DFT results

We ran MACE-MPA-0 (machine-learned potential) on Co2PtCu4 (R3m) and found that its elastic constant C44 is 50.49 GPa.
When Pt2NCl (P-4m2, tetragonal) is calculated with GGA-PBEsol, the elastic constant C44 is 19.28 GPa, the Poisson's ratio (Hill average) is 0.409, the longitudinal speed of sound in a polycrystal is 3.925 km/s, the transverse speed of sound in a polycrystal is 1.540 km/s and the elastic Debye temperature is 210.8 K.